First-principles data

Within r²SCAN, ErAgGe (P-62m) is found to have a density of 9.60 g/cm³, an energy above competing phases of -71 meV/atom and a states at Fermi level of 0.10 per eV per atom. Within r2SCAN+rVV10, In26GaP27 (F-43m) is found to have a density of 4.73 g/cm³, an energy above competing phases of 3 meV/atom and a cohesive energy of 3.46 eV/atom. Ba2Zr3S8 (C2/m) was studied in r²SCAN, where its density equals 3.70 g/cm³, its energy above competing phases equals 32 meV/atom and its cohesive energy equals 5.47 eV/atom. CdZnGe2P4 (I-4) was studied in r²SCAN, where its density equals 4.38 g/cm³, its energy above competing phases equals 12 meV/atom and its cohesive energy equals 3.20 eV/atom. In the lab, Li3AsO4 (Pmn21) shows a density of 3.07 g/cm³ (orthorhombic, 288 K). Li3AsO4 (Pmn21) was studied in r2SCAN+rVV10, where its density equals 3.24 g/cm³, its energy above competing phases equals -146 meV/atom and its cohesive energy equals 4.53 eV/atom. Within r2SCAN+rVV10, MnNbSe5 (P21/m) is found to have a density of 5.84 g/cm³, an energy above competing phases of 7 meV/atom, a cohesive energy of 4.12 eV/atom and a states at Fermi level of 0.33 per eV per atom. BaY2NiO5 (Immm) was studied in r²SCAN, where its density equals 6.14 g/cm³, its energy above competing phases equals 11 meV/atom and its cohesive energy equals 6.28 eV/atom. Measurements on SrNb2O6 (P21/c) find a density of 5.11 g/cm³ (monoclinic, 298 K). Within r²SCAN, monoclinic SrNb2O6 is found to have a density of 5.14 g/cm³, an energy above competing phases of -32 meV/atom and a cohesive energy of 6.65 eV/atom. Within r²SCAN, LiSr3Pd (P-1) is found to have a density of 3.42 g/cm³, an energy above competing phases of 28 meV/atom, a cohesive energy of 2.47 eV/atom and a states at Fermi level of 0.57 per eV per atom. Measurements on ZnIn2Se4 (I-4) find a density of 5.44 g/cm³ (defect chalcopyrite). ZnIn2Se4 (I-4) was studied in r2SCAN+rVV10, where its density equals 5.41 g/cm³, its energy above competing phases equals -19 meV/atom and its cohesive energy equals 3.28 eV/atom. MgV2O5 (Pmmn) was studied in r2SCAN+U, where its density equals 3.70 g/cm³ and its energy above competing phases equals 82 meV/atom. Ca7NbSi2N9 (P21/m) was studied in r²SCAN, where its density equals 3.46 g/cm³, its energy above competing phases equals -30 meV/atom and its cohesive energy equals 5.26 eV/atom. SrPd5Sn3 (Cmcm) was studied in r²SCAN, where its density equals 8.48 g/cm³, its energy above competing phases equals 40 meV/atom, its cohesive energy equals 4.15 eV/atom and its states at Fermi level equals 0.44 per eV per atom. Fe8Ga (I4/mmm) was studied in r²SCAN, where its density equals 7.97 g/cm³, its energy above competing phases equals 18 meV/atom, its cohesive energy equals 4.50 eV/atom and its states at Fermi level equals 0.54 per eV per atom. Within r²SCAN, Ta26Cu (Im-3m) (spin-paired calculation) is found to have a density of 16.41 g/cm³, a cohesive energy of 7.78 eV/atom and a states at Fermi level of 1.086 per eV per atom. Within r2SCAN+rVV10, Ba4GeSiS8 (Pmc21) is found to have a density of 4.08 g/cm³, an energy above competing phases of 10 meV/atom and a cohesive energy of 4.85 eV/atom. Tb4CuS3 (R-3m) was studied in r²SCAN, where its density equals 7.57 g/cm³, its energy above competing phases equals 44 meV/atom and its states at Fermi level equals 0.45 per eV per atom. As measured, Au5Sn (R32) has a density of 17.08 g/cm³ (ζ', hcp). ζ′-Au5Sn was studied in r2SCAN+rVV10, where its density equals 16.91 g/cm³, its energy above competing phases equals 27 meV/atom, its cohesive energy equals 3.77 eV/atom and its states at Fermi level equals 0.28 per eV per atom. Within r²SCAN, Y5Ga3 (P63/mcm) is found to have a density of 5.11 g/cm³, an energy above competing phases of 29 meV/atom, a cohesive energy of 4.24 eV/atom and a states at Fermi level of 0.90 per eV per atom. Within r²SCAN, BaVN2 (P4/nmm) is found to have a density of 5.82 g/cm³ and an energy above competing phases of 152 meV/atom. BaPbO2 (C2/c) was studied in vdW-DF-cx, where its density equals 8.03 g/cm³. Within r²SCAN, Hf36NiSi17C18 (Amm2) (spin-paired calculation) is found to have a density of 10.68 g/cm³, a cohesive energy of 7.08 eV/atom and a states at Fermi level of 0.353 per eV per atom. CdBe4Te5 (I-4m2) was studied in r²SCAN, where its density equals 5.25 g/cm³, its energy above competing phases equals 37 meV/atom and its cohesive energy equals 3.21 eV/atom. Within r2SCAN+rVV10, SrZn4Te5 (P3m1) is found to have a density of 5.19 g/cm³, an energy above competing phases of 162 meV/atom and a cohesive energy of 2.79 eV/atom.